Calculated properties

DFT-LDA gives CoPd$_3$Ge$_2$Si$_2$ (Pm) (at 9 GPa) a density of states within about 0.2 eV of the Fermi level of 0.273 states/eV per atom.

GGA-PBEsol predicts that ordered Zr$_{0.5}$Ti$_{0.5}$Si$_2$ (F222) (+1.5% shear strain between [100] and [010]) has a density of states within about 0.2 eV of the Fermi level of 0.350 states/eV per atom, an energy relative to the unstrained cell of 1.097 meV/atom and a shear stress of 1.561 GPa.

GGA-PBE gives ZnSiPSb (Pmm2) a density of states within about 0.2 eV of the Fermi level of 0.158 states/eV per atom and a mean Fermi velocity of 3.103 10⁵ m/s.

PBE+D2 predicts that TiNbRu$_2$ (Pmma) has a density of states within about 0.2 eV of the Fermi level of 0.661 states/eV per atom.